Calculated properties

## ordered Hf0.5Zr0.5Ta0.5Nb2.5S6 (P1, No. 1)
DFT (PBEsol) results
remark: doubtful: the gap is so narrow that the bands may be inverted
hole mass (harmonic mean over directions): 2.273 m_e

## L21 TaCo2Al, -2.25% biaxial (001) strain at constant perpendicular cell length
hybrid DFT (HSE06) results
remark: without LO-TO splitting
top optical phonon: 348 cm-1